We ran DFT-PBEsol on the intermetallic CrIr$_5$(010) surface (Cmmm) (22.7 Å film) and found that its E$_{surf}$ is 3.12 J/m2. When the (010) facet of Li$_2$TaO$_3$ (lithium tantalum oxide) (C2/m) (8.8 Å film) is calculated with WC (remark: doubtful: it includes the strain energy of another functional's geometry), the E$_{surf}$ is 1.87 J/m2.